[PET-MAD-S 1.6 (machine-learned potential)] zinc-blende BeS (F-43m), uniaxial strain ε = +1.6% along [111]: strain energy per atom = 2.296 meV/atom, uniaxial stress (tension positive) = 3.134 GPa
[DFT-PBEsol] cubic perovskite BaLiF3, uniaxial strain ε = +3% along [001]: strain energy per atom = 3.367 meV/atom, uniaxial stress (tension positive) = 3.251 GPa
[PET-MAD-S 1.6 (machine-learned potential)] fluorite-type In2Au, uniaxial strain ε = +2% along [110]: strain energy per atom = 1.177 meV/atom, uniaxial stress (tension positive) = 0.828 GPa
[MACE-MPA-0 (machine-learned potential)] cubic Li3Sb, uniaxial strain ε = -0.75% along [111]: strain energy per atom = 0.307 meV/atom, uniaxial stress (tension positive) = -0.750 GPa